Simulation summary

| Formula | Space group | Case | Method | Effective mass of electrons [m₀] |
|---|---|---|---|---|
| tetragonal Mg₂CdHgTe₄ | I-4 | (001)-plane biaxial strain: -1.5% | HSE | 0.14 |
| MgLa2SiO6 | R-3 | -1.2% biaxial strain in the (0001) plane | SCAN | 0.78 |